Crystal & System & Theory & Remark & Result \\
\hline
formation of AlH(CH3)* and CH3* from AlH(CH3)2* on the Al/Sc-terminated (111) facet of Al3Sc already carrying 10.3 Sc adatoms per nm² & 1.16 nm² cell & r²SCAN+rVV10//rev-vdW-DF2 & the same calculation in rev-vdW-DF2 missed its lab check on clean surfaces' barriers; the program warned about an electronic state; the clean surface's value is doubtful; further bonds break past the saddle & energy of the transition state less that on the clean surface, both relative to the gas -1.35 eV \\
interstitial O near the interface of amorphous ZrO2 on amorphous Al2O3 & 4.4 Å into the amorphous ZrO2 from interface 2, bonded to 2 O + 1 Zr at charge +2, bonded to 3 Zr at charge -2 & HSE06 & one site in one model; includes a wider rearrangement of the stack; the defect moves or rebonds away from this site; its depth differs with its charge; this method missed its lab check; includes rebonding & mass-weighted displacement ΔQ between the charge states (0/-2) 9.1 amu^½ Å \\
Si(001)-(2×1) surface terminated with hydrogen except at the reaction site & band of the rock of CH3 bonded to Si (2 modes per cell) at the reacting site after the step SiH3CH3(g) → SiH3* + CH3* (at the two atoms of one dimer (bare Si and bare Ge)), 2.4 nm² cell & PBEsol & the product may have lower forms & harmonic wavenumber (intensity-weighted mean) 745 cm-1 \\
gaseous Mo(vtms)(CO)4 & name: tetracarbonyl(vinyltrimethylsilane)molybdenum & ωB97X-D3(BJ) & a structure keeps a stray imaginary mode & zero-point energy 5.279 eV \\
amorphous In-Ga-Zn oxide (In:Ga:Zn = 2:1:3) & O atom (neighbours In at 2.08 Å (which has 5 O), In at 2.09 Å (4 O), In at 2.18 Å (6 O); 2.61 Å from the defect) at an O vacancy (charge 0; the missing O was bonded to 3 In and 1 Zn; nearest metals In at 1.7 Å, Zn at 1.9 Å, In at 2.5 Å, In at 2.6 Å and In at 3.2 Å), 1 eV broadening, energy scale calibrated to ZnO's measured peak & LAK with a full core hole on r²SCAN geometries & such values missed their lab check; a learned potential made the glass; includes a lasting rearrangement of the glass & onset of the O K-edge absorption (where the cross-section reaches 0.25 Mb) 530.67 eV; centroid of the O K-edge absorption (over 528 to 548 eV) 538.54 eV; peak energy of the O K-edge absorption (1st of 3 peaks) 533.0 eV; peak energy of the O K-edge absorption (2nd of 3 peaks) 537.7 eV; peak energy of the O K-edge absorption (3rd of 3 peaks) 539.4 eV \\
O2* → 2 O* on CO-precovered Rh(111) (9.9 CO/nm²) & 1.01 nm² cell & rev-vdW-DF2 & this method missed its lab check on clean surfaces' barriers & activation barrier from the adsorbed reactant 0.18 eV; reverse activation barrier from the separately adsorbed products 2.36 eV; energy of the transition state less that on the clean surface, both relative to the gas 0.75 eV \\
regular O atom (as a self-trapping site) near the interface of SiO2 on the polar faces of 4H-SiC (model 3) & 1.1 Å into the amorphous SiO2 from interface 1, the Si face, (0001), of 4H-SiC against SiO2, at a site bonded to 2 Si, Fermi level at the VBM of 4H-SiC & r2SCAN & one site in one model; not checked against measurements & formation energy from the neutral site as built (charge 0) 0.00 eV \\
(100)-oriented orthorhombic Hf0.5Zr0.5O2 on amorphous SiO2 & O atom (bonded to 1 Si at 1.59 Å and 1 Hf at 2.03 Å with an angle of 119°; 2.6 Å from the defect's centre; 1.1 Å into the amorphous SiO2 from the interface) at an O vacancy with added N (charge +1; 0.6 Å into the orthorhombic Hf0.5Zr0.5O2 from the interface) in a stack & r²SCAN ΔSCF on HSE06 geometries & atoms' shifts narrowly missed their lab check; one small model of the interface; the alloy is an ordered stand-in; includes a wider rearrangement of the stack; includes this model's interface dipole & core-level O 1s binding-energy shift (relative to the mean line inside the orthorhombic Hf0.5Zr0.5O2 without the defect) 0.36 eV \\
a-Ga-Zn-O (cation ratio Ga:Zn = 5:1) & O atom (neighbours Ga at 1.81 Å (which has 4 O), Ga at 1.85 Å (4 O), Zn at 1.99 Å (4 O)), defect-free, quenched sample 2, 1 eV broadening, energy scale calibrated to ZnO's measured peak & r²SCAN with half a core hole & such values missed their lab check; a learned potential made the glass & onset of the O K-edge absorption (where the cross-section reaches 0.25 Mb) 532.70 eV; centroid of the O K-edge absorption (over 528 to 548 eV) 539.28 eV; peak energy of the O K-edge absorption (1st of 4 peaks) 534.7 eV; peak energy of the O K-edge absorption (2nd of 4 peaks) 537.0 eV; peak energy of the O K-edge absorption (3rd of 4 peaks) 539.2 eV; peak energy of the O K-edge absorption (4th of 4 peaks) 542.6 eV \\
oxygen vacancy near the a-SiO2/β-Ga2O3(010) interface & 5.8 Å into the amorphous SiO2 from interface 1, at a site bonded to 2 Si & HISS & one site in one model; a metastable level in HSE06; includes a wider rearrangement of the stack; not converged with the cell's size; the same calculation in HSE06 missed its lab check & transition level above valence band of β-Ga2O3 (+2/+1) 3.65 eV \\
gaseous Htriaz & name: 1,3-diisopropyltriazene & CCSD(T)//ωB97X-D3(BJ) & - & vertical ionization energy 8.69 eV \\
V_O in a monoclinic-HfO2(010) stack between Mo(110) electrodes & 9.1 Å from the electrode's outer plane at interface 2, in the monoclinic HfO2, at a site bonded to 4 Hf, 9.4×10¹³ per cm² & HSE06 & one site in one model & charge state at the electrode's Fermi level 0.00 e; number of Bader electrons that the electrode gains from the defect -0.01; shortest distance across the vacancy, Hf-Hf 3.37 Å \\